Calculated properties

pristine Ru(0001) against a methylated amorphous SiO2 model of SiOCH bearing 2.8 Si-CH3 and 1.4 OH groups per nm², initial uptake of bis(2,4-dimethylpentadienyl)ruthenium after the inhibitor bis(dimethylamino)dimethylsilane (100 Pa; a full layer wherever it stays), precursor at 10 Pa by transition-state theory on optB88-vdW//r2SCAN+rVV10 (no better than guessing on published processes) (remark: r2SCAN+rVV10 missed its lab check on sticking probabilities; first steps on ideal surfaces, not a film's selectivity; one patch of a glass that a learned potential made; the slab may have a lower form; this approach missed its lab check on selectivity; uptake on Ru(0001) may be too high; uptake on SiOCH is rough) => log10 of the uptake rate ratio of Ru(0001) to SiOCH at 150 °C 9.2, log10 of the uptake rate ratio of Ru(0001) to SiOCH at 250 °C 7.0, log10 of the uptake rate ratio of Ru(0001) to SiOCH at 350 °C 5.6